Simulation summary

## rhombohedral Pt4Ti3C2 in R-3m
r²SCAN results
formation enthalpy: -0.63 eV/atom

## triclinic BiSbF7 in P1
HSE06 results
calculated direct gap Eg^dir: 5.05 eV
calculated band gap including spin-orbit coupling: 4.44 eV
ρ: 4.77 g/cm3
decomposition energy (negative if stable): -3 meV atom⁻¹